Calculated properties

Formula; Space group; System; Method; Remark; Result
KO₂Cl; C2/c; -; GAM; -; "mean high-frequency relative permittivity 2.284; long-wavelength index of refraction (isotropic average) 1.511"
AgGaCl₃Br; P1; -; r2SCAN+D3(BJ)-ATM; -; "mean high-frequency relative permittivity 2.894; long-wavelength index of refraction (isotropic average) 1.701"
Sr2ScNbO6; C2/m; -; r2SCAN+D3(BJ); -; "mean high-frequency relative permittivity 4.510; long-wavelength index of refraction (isotropic average) 2.124"
ordered Mg₀.₅Cd₀.₅O; R3m; at p = 8 GPa; r2SCAN+D3(BJ); doubtful; "mean high-frequency relative permittivity 3.946; long-wavelength index of refraction (isotropic average) 1.986"
ordered BaGa₂Se₀.₅S₁.₅Te₂; Pm; -; DFT-r2SCAN; -; "mean high-frequency relative permittivity 5.938; long-wavelength index of refraction (isotropic average) 2.437"
Ca₄BiTe₂Br; I4/mmm; -; r2SCAN+D3(BJ); -; "mean high-frequency relative permittivity 6.469; long-wavelength index of refraction (isotropic average) 2.543"
Na2LiBrI2; Cmcm; -; DFT-r2SCAN; -; "mean high-frequency relative permittivity 3.187; long-wavelength index of refraction (isotropic average) 1.785"
KLiO; P4/nmm; -; AK13; -; "mean high-frequency relative permittivity 2.721; long-wavelength index of refraction (isotropic average) 1.650; refractive index difference ne − no 0.009"